compound	symmetry	case	functional	softest optical mode frequency at q = 0 (negative if unstable) [cm⁻¹]
CoCu3	Fm-3m	-	GGA-PBE	194.0
MgAg₂GeS₄	No. 82	-	PET-MAD-S 1.6 (machine-learned potential)	34.23
intermetallic CoNiAl₂	No. 123	at 8 GPa	r²SCAN	207.0
NaLiS2	P63/mmc	-	DFT-LDA	-59.91